According to HSE06 + one-dimensional multiphonon theory, an interstitial hydrogen atom paired with an interstitial fluorine atom (Hᵢ–Fᵢ) in alpha-quartz silica (net spin 1 μB at charge -1 and 0 μB at charge -2) (remark: one charge is never the lowest (negative U); the pair isn't bound at some charges; the repulsion is overstated; such values missed their lab check badly, and real capture can be far faster) has a direct multiphonon electron capture cross-section at room temperature, charge state -1 of 4.6e-18 cm², a direct multiphonon electron capture cross-section at 150 K, charge state -1 of 2.2e-19 cm², a direct multiphonon electron capture cross-section at 450 K, charge state -1 of 1.7e-17 cm², a nonradiative electron capture coefficient at room temperature, direct multiphonon emission, for a center initially in charge state -1 of 7.6e-11 cm³/s and a thermal activation energy of σ_n near 300 K, electron capture at q = -1 of 0.09 eV. According to LAK on r2SCAN geometries, a Ga atom (bonded to 4 O; 3.18 Å from the defect) at an O vacancy holding one H (charge +1; as H on metal; the missing O was bonded to 1 In, 1 Ga and 1 Zn; nearest metals Zn at 1.8 Å, Ga at 2.2 Å, In at 2.2 Å, Ga at 3.2 Å and Zn at 3.7 Å) in amorphous InGaZnO4 of low density (4.75 g/cm³) (remark: such values missed their lab check; a learned potential made the glass) has a ⁷¹Ga quadrupole coupling constant (C_Q) of 24.4 MHz. At the r2SCAN+rVV10 level, a surface O atom (bonded to 3 Al, and to Si of the adsorbate; 0.1 Å above the adsorbate-free surface's top heavy atom) beside the adsorbed product of the step SiMe3Cl → SiMe3* + Cl* on bare α-Al2O3(0001) (coverage 0.73 per nm²) (remark: the product may have lower forms) shows a smallest bond length d(O–Al) of 1.84 angstrom, a d_max(O–Al) of 2.25 angstrom and an O–Si(ads) bond length of 1.72 angstrom. At the r²SCAN level, cleavage on the (110) plane of Ru in Fm-3m (cut between atomic planes 1.34 Å apart) shows a traction at a rigid opening displacement of 1.05 Å of 31.5 GPa, a traction at a rigid opening displacement of 1.4 Å of 24.6 GPa, a traction at a rigid opening displacement of 1.9 Å of 15.6 GPa, a traction at a rigid opening displacement of 2.6 Å of 6.97 GPa and a traction at a rigid opening displacement of 3.6 Å of 2.00 GPa. According to r2SCAN with HSE06 band edges + a polaron self-interaction correction, barium replacing hafnium (Ba(Hf)) in hafnium oxide in Pca2₁, orthorhombic (remark: a charge may not be stable) has a zero-phonon line for electron capture in charge state -1 of 4.44 eV, a reorganization energy for electron capture by the q = -1 defect of 1.28 eV, a mean phonon energy ħω for electron capture at q = -1 of 68 meV, a S (Huang–Rhys, lower bound) for e⁻ capture at q = -1 of 18.9, a classical activation energy for non-radiative electron capture by a centre of charge -1 of 1.94 eV and an emission linewidth at room temperature for electron capture by the -1 charge state of 0.75 eV.